rutile TiO2 with 1 Ga for Ti and 1 Cl for O in 16 formula units, lowest arrangement found, stress-free, space group Cm, the ideal rutile cell's axes a ≤ b / LDA (remark: the same calculation in r2SCAN+rVV10 missed its lab check; the rutile cell can't hold a distortion that may lower it; the cell is polar, so this may be a frozen ferroelectric's response; undoped rutile TiO2 comes out much too soft) / frequency of the soft mode polarized along a 66 1/cm / soft phonon frequency for polarization along b 66 1/cm / frequency of the soft mode polarized along c 50 1/cm / proportion of the ionic dielectric response along a arising from the soft phonon 0.18 / b-axis soft-mode contribution normalized to the b-axis ionic dielectric constant 0.18 / fractional soft-mode contribution to ε_ion along c 0.68
anatase cell of 16 TiO2 units with 1 Nd and 1 Ta occupying Ti positions, most stable of the configurations tested, unstressed, P1 space group, axes in the ideal anatase setting with a ≤ b / PBEsol (remark: the same calculation in r2SCAN+rVV10 missed its lab check; functionals disagree on whether it's polar; the cell is polar, so this may be a frozen ferroelectric's response) / frequency of the soft mode polarized along a 256 1/cm / soft phonon frequency for polarization along b 129 1/cm / frequency of the soft mode polarized along c 288 1/cm / proportion of the ionic dielectric response along a arising from the soft phonon 0.30 / b-axis soft-mode contribution normalized to the b-axis ionic dielectric constant 0.10 / fractional soft-mode contribution to ε_ion along c 0.24
(K, Ta) co-doped Ruddlesden-Popper Sr5Ti4O13 (1 K on Sr sites and 1 Ta on Ti sites per 2 formula units), minimum-energy arrangement found, unstressed, space group C2, Ruddlesden-Popper parent axes a ≤ b / PBEsol (remark: the same calculation in r2SCAN+rVV10 missed its lab check; the cell is polar, so this may be a frozen ferroelectric's response) / frequency of the soft mode polarized along a 44 1/cm / soft phonon frequency for polarization along b 46 1/cm / frequency of the soft mode polarized along c 222 1/cm / proportion of the ionic dielectric response along a arising from the soft phonon 0.14 / b-axis soft-mode contribution normalized to the b-axis ionic dielectric constant 0.20 / fractional soft-mode contribution to ε_ion along c 0.12
SrZrO3 (perovskite, 8 f.u. cell, 1 Ga in place of Zr, 1 F in place of O), lowest-energy config. found, stress = 0, SG P1, pseudocubic a ≤ b ≤ c / LDA (remark: the same calculation in r2SCAN+rVV10 missed its lab check; the cell is polar, so this may be a frozen ferroelectric's response) / frequency of the soft mode polarized along a 228 1/cm / soft phonon frequency for polarization along b 211 1/cm / frequency of the soft mode polarized along c 198 1/cm / proportion of the ionic dielectric response along a arising from the soft phonon 0.10 / b-axis soft-mode contribution normalized to the b-axis ionic dielectric constant 0.09 / fractional soft-mode contribution to ε_ion along c 0.07
(La, V) co-doped rutile TiO2 with 1 La and 1 V on Ti sites in 16 formula units, lowest-energy arrangement identified, zero stress, space group P1, ideal rutile cell setting with a ≤ b / PBEsol (remark: the same calculation in r2SCAN+rVV10 missed its lab check; the rutile cell is partly reconstructed; the rutile cell can't hold a distortion that may lower it; the cell is polar, so this may be a frozen ferroelectric's response; undoped rutile TiO2 comes out much too soft) / frequency of the soft mode polarized along a 60 1/cm / soft phonon frequency for polarization along b 55 1/cm / frequency of the soft mode polarized along c 72 1/cm / proportion of the ionic dielectric response along a arising from the soft phonon 0.25 / b-axis soft-mode contribution normalized to the b-axis ionic dielectric constant 0.19 / fractional soft-mode contribution to ε_ion along c 0.10
perovskite SrZrO3 with 1 Y for Zr and 1 Ta for Zr in 8 formula units, lowest arrangement found, stress-free, space group P-1, pseudocubic axes a ≤ b ≤ c / PBEsol (remark: the same calculation in r2SCAN+rVV10 missed its lab check) / frequency of the soft mode polarized along a 76 1/cm / soft phonon frequency for polarization along b 88 1/cm / frequency of the soft mode polarized along c 147 1/cm / proportion of the ionic dielectric response along a arising from the soft phonon 0.11 / b-axis soft-mode contribution normalized to the b-axis ionic dielectric constant 0.19 / fractional soft-mode contribution to ε_ion along c 0.12
SrZrO3 perovskite with 1 Ca on Zr sites and 1 oxygen vacancy per 8 f.u., lowest-energy config. found, stress = 0, SG P1, pseudocubic a ≤ b ≤ c / PBEsol (remark: the same calculation in r2SCAN+rVV10 missed its lab check; the cell is polar, so this may be a frozen ferroelectric's response) / frequency of the soft mode polarized along a 38 1/cm / soft phonon frequency for polarization along b 52 1/cm / frequency of the soft mode polarized along c 202 1/cm / proportion of the ionic dielectric response along a arising from the soft phonon 0.34 / b-axis soft-mode contribution normalized to the b-axis ionic dielectric constant 0.11 / fractional soft-mode contribution to ε_ion along c 0.07
B1-MgO/B1-ZnO (110) superlattice, 2 and 1 cation planes in turn, stress-free, space group Immm, pseudocubic axes a ≤ b / PBEsol (remark: the same calculation in r2SCAN+rVV10 missed its lab check) / frequency of the soft mode polarized along a 156 1/cm / soft phonon frequency for polarization along b 156 1/cm / frequency of the soft mode polarized along c 224 1/cm / proportion of the ionic dielectric response along a arising from the soft phonon 0.17 / b-axis soft-mode contribution normalized to the b-axis ionic dielectric constant 0.17 / fractional soft-mode contribution to ε_ion along c 0.25
perovskite-phase BaZrO3 with Cd occupying 1 of the Ba sites in 8 formula units, no residual stress, S.G. Pm, a ≤ b ≤ c in the pseudocubic frame / r²SCAN+rVV10 (remark: this method missed its lab check; the cell is polar, so this may be a frozen ferroelectric's response) / frequency of the soft mode polarized along a 132 1/cm / soft phonon frequency for polarization along b 214 1/cm / frequency of the soft mode polarized along c 199 1/cm / proportion of the ionic dielectric response along a arising from the soft phonon 0.12 / b-axis soft-mode contribution normalized to the b-axis ionic dielectric constant 0.42 / fractional soft-mode contribution to ε_ion along c 0.33
perovskite BaTiO3 with 1 La and 1 Na both substituting for Ba per 8 formula units, lowest-energy config. found, stress = 0, SG Cm, pseudocubic a ≤ b ≤ c / r²SCAN+rVV10 (remark: this method missed its lab check; the cell is polar, so this may be a frozen ferroelectric's response; its force constants are noisier than usual) / frequency of the soft mode polarized along a 81 1/cm / soft phonon frequency for polarization along b 85 1/cm / frequency of the soft mode polarized along c 85 1/cm / proportion of the ionic dielectric response along a arising from the soft phonon 0.12 / b-axis soft-mode contribution normalized to the b-axis ionic dielectric constant 0.13 / fractional soft-mode contribution to ε_ion along c 0.13
(K, Ta) co-doped Ruddlesden-Popper Sr5Ti4O13 (2 K on Sr sites and 2 Ta on Ti sites per 2 formula units), minimum-energy arrangement found, unstressed, space group C2, Ruddlesden-Popper parent axes a ≤ b / r²SCAN+rVV10 (remark: this method missed its lab check; the cell is polar, so this may be a frozen ferroelectric's response) / frequency of the soft mode polarized along a 85 1/cm / soft phonon frequency for polarization along b 85 1/cm / frequency of the soft mode polarized along c 106 1/cm / proportion of the ionic dielectric response along a arising from the soft phonon 0.23 / b-axis soft-mode contribution normalized to the b-axis ionic dielectric constant 0.12 / fractional soft-mode contribution to ε_ion along c 0.20
CaTiO3 (perovskite, 8 f.u. cell, 2 Na in place of Ca, 2 Ta in place of Ti), SG P1, 1 SQS cell, unstressed, pc axes a ≤ b ≤ c / LDA (remark: the same calculation in r2SCAN+rVV10 missed its lab check; the perovskite cell's tilts and polarity may come from its cation order; the cell is polar, so this may be a frozen ferroelectric's response) / frequency of the soft mode polarized along a 81 1/cm / soft phonon frequency for polarization along b 79 1/cm / frequency of the soft mode polarized along c 116 1/cm / proportion of the ionic dielectric response along a arising from the soft phonon 0.31 / b-axis soft-mode contribution normalized to the b-axis ionic dielectric constant 0.31 / fractional soft-mode contribution to ε_ion along c 0.09